| formula | functional | remark | energy barrier for migration along [1-10] of the pair formed by W on an Ir site and an Ir vacancy [eV] | energy barrier for migration along [33-2] of the pair formed by W on an Ir site and an Ir vacancy [eV] |
|---|---|---|---|---|
| W diffusion along the Σ11 (113)[1-10] symmetric tilt grain boundary in fcc Ir | RPBE | the same calculation in r2SCAN missed its lab check | 1.38 | 2.67 |